Calculated properties

Q: What does r²SCAN give for Ca2RuH6 (Fm-3m) (at 300 K)?
A: The frequency below which heat is carried in 100 nm grains (50%) is 119 cm-1 and the frequency below which heat is carried in 100 nm grains (90%) is 191 cm-1.